Calculated properties

LC-ωPBE-D3(BJ)/SMD//B3LYP-D4 run on reaction HCl + GeH(OH)(GeH3)2 → H2O + GeHCl(GeH3)2 in aqueous solution, non-ionized species at 1 mol·L⁻¹ in pure water, solvent not modeled explicitly (remark: checked against only a few measurements) finished: ΔG at 25 °C = -55.6 kJ/mol
r²SCAN-D4//ωB97X-D3(BJ) run on gas-phase dissociative electron attachment e⁻ + SeH(OEt) → Se(OEt)⁻ + H (remark: not checked against measurements) finished: 0 K thermochemical threshold energy = 1.13 eV